Computed values

At the r²SCAN+U+rVV10 level, BiI₆RbV in P312, #149 shows an energy of formation of -0.83 eV per atom. According to DFT (r2SCAN), Ba₆MgSi₂ in Immm, #71 has an energy of formation of -0.26 eV per atom. According to DFT (r2SCAN), Ga₅IrRh₄ in P4/mmm, #123 has an energy of formation of -0.67 eV per atom. According to DFT (r2SCAN), GaIr₂Nb in I4/mmm, #139 has an energy of formation of -0.62 eV per atom. At the DFT (r2SCAN) level, K₄O₅W in P1̄, #2 shows an energy of formation of -2.13 eV per atom. At the DFT (r2SCAN) level, Co₃FeGa₄ in P4/mmm, #123 shows an energy of formation of -0.14 eV per atom. According to r²SCAN+rVV10, GaSbS3 in Pnma has an energy of formation of -0.53 eV per atom. According to DFT (r2SCAN), Ag₄CaSc₃ in P4/mmm, #123 has an energy of formation of -0.24 eV per atom. At the DFT (r2SCAN) level, L10 CrPt in P4/mmm shows an energy of formation of -0.48 eV per atom. According to r²SCAN+U, NiO₄PRb in R3̄, #148 has an energy of formation of -2.21 eV per atom. At the r²SCAN+rVV10 level, BaMnP2Se8 in P-3 shows an energy of formation of -0.61 eV per atom. When Mn3(PO4)2 (phase not stated) is measured, the formation enthalpy is -736 kcal/mol (298 K). At the r²SCAN+U level, Mn3(PO4)2 in P21/c shows an energy of formation of -2.42 eV per atom.